DFT results

amorphous InGaZnO4 of low density (5.24 g/cm³), O atom (bonded to 2 In and 1 Ga; 2.94 Å from the defect) at an O vacancy (charge +2; the missing O was bonded to 2 Ga and 1 Zn; nearest metals Zn at 1.7 Å, Ga at 2.6 Å, Ga at 2.8 Å, Ga at 3.6 Å and Ga at 3.7 Å) by HSE06 on r2SCAN geometries (remark: such values missed their lab check; a learned potential made the glass; includes a lasting rearrangement of the glass) → C_Q (e²qQ/h) of ¹⁷O 3.54 MHz
low-cristobalite SiO2(101) carrying 4.9 single silanol (≡Si–OH) sites per nm², etch step (*O)SiF3 + HCl(g) → *OH + SiClF3(g) (HCl breaking the last Si-O back bond), supercell cross-section 1.63 nm² by r2SCAN+rVV10 → outward dipole difference per cell, μ_final − μ_initial, between the surfaces after and before the step, with any gaseous product desorbed 0.01 e Å